Simulation summary

At the hybrid DFT (HSE06) level, a complex of a substitutional yttrium impurity at the aluminum site and a substitutional chlorine impurity at the oxygen site (Y_Al–Cl_O) in corundum (aluminum(III) oxide) (charge 0, spin 1/2, about C1 symmetry, nucleus: Cl with 3 Al at 2.12 to 2.24 Å and 1 Y at 2.44 Å, part of the defect, 2.44 Å from the atom with the most spin) (remark: this charge is never the stable one; the isotropic part lacks core polarization; in a test radical the isotropic part was over 25% off the all-electron value) shows a ³⁵Cl principal hyperfine coupling constant of smallest magnitude of 8.56 MHz, a ³⁵Cl HFC tensor principal component (intermediate in magnitude) of 11.7 MHz and a largest-magnitude principal value of the ³⁵Cl hyperfine tensor of 12.2 MHz. According to hybrid DFT (HSE06), a complex of a substitutional strontium impurity at the zirconium site and a substitutional chlorine impurity at the oxygen site (Sr_Zr–Cl_O) in monoclinic zirconium(IV) oxide (charge -2, spin 1/2, on the O site with 3 Zr at a mean 2.09 Å, about C1 symmetry, nucleus: Cl with 2 Zr at 2.45 to 2.49 Å, 2 O at 2.60 to 2.68 Å and 1 Sr at 2.74 Å, part of the defect, 2.49 Å from the atom with the most spin) (remark: the isotropic part lacks core polarization; in a test radical the isotropic part was over 25% off the all-electron value) has a ³⁵Cl principal hyperfine coupling constant of smallest magnitude of -1.52 MHz, a ³⁵Cl HFC tensor principal component (intermediate in magnitude) of -2.31 MHz and a largest-magnitude principal value of the ³⁵Cl hyperfine tensor of -3.10 MHz.